compound  symmetry  system  functional  remark  result  experiment
Ga7S10  R32  -  r2SCAN  without LO-TO splitting  top optical phonon 411 cm-1  -
MgO (magnesium monoxide)  No. 166  calculated at 300 K  r2SCAN  -  lattice thermal conductivity (a) 23 W/(m K); lattice thermal conductivity (b) 23 W/(m K); lattice thermal conductivity (c) 15 W/(m K)  MgO (Fm-3m): thermal conductivity 37.7 W/(m K) (298 K), thermal conductivity 34.3 W/(m K) (ceramic, 293 K, 3-7% porosity)